## clean (110) surface of molybdenum, one impact of a neutral 25 eV Cl atom, incident perpendicular to a 0 K slab, targeted 0.1 Å from the uppermost Mo atom, undeflected path passing 0.10 Å from a top Mo atom and 1.47 Å from one 2.1 Å below the top
r2SCAN molecular dynamics results
remark: one trajectory, not a mean
maximum depth d_max of Cl below the topmost host atom (negative above it): -1.34 angstrom
smallest projectile–Mo internuclear distance during the collision: 1.42 angstrom
maximum E_recoil over all Mo atoms of the slab: 18.45 eV